Task: estimate the r²SCAN+rVV10 result for the (10-1) monoclinic Sr6Te3SeS2 surface (C2/m, no. 12) (terminated by Sr6Te3SeS2 over Sr6Te3SeS2, from the bulk band edges).
Answer: conduction band minimum below the vacuum level 2.4 eV

Task: estimate the r²SCAN with HSE06 band edges result for a S substitutional on F in alpha-PbO2-type magnesium fluoride (remark: further charges may be stable).
Answer: unpaired-spin count for q = +3 0.00, unpaired-spin count for q = +1 0.00, unpaired-spin count for q = 0 1 and unpaired-spin count for q = -1 0.00

Task: estimate the r2SCAN result for the (10-11) rhombohedral yttrium rhodium germanide Y4Rh9Ge5 surface (R-3m, no. 166) (terminated by a half-occupied layer of Rh over Y, Rh and Y).
Answer: shift of the outer Rh atoms toward the vacuum, relative to the slab midplane -0.14 Å

Q: What does r2SCAN give for Sc on Hf's site next to a vacancy of O in HfO2 (Pca21)?
A: The E_bind for (Sc_Hf-V_O)^{••} formed from Sc_Hf^{×} + V_O^{••} (> 0 is attractive) is 0.47 eV, the E_bind for (Sc_Hf-V_O)^{•} formed from Sc_Hf′ + V_O^{••} (> 0 is attractive) is 0.77 eV, the E_bind for (Sc_Hf-V_O)^{×} formed from Sc_Hf′ + V_O^{•} (> 0 is attractive) is 0.47 eV, the E_bind for (Sc_Hf-V_O)′ formed from Sc_Hf′ + V_O^{×} (> 0 is attractive) is 0.03 eV and the E_bind for (Sc_Hf-V_O)′′′ formed from Sc_Hf′ + V_O′′ (> 0 is attractive) is -0.24 eV.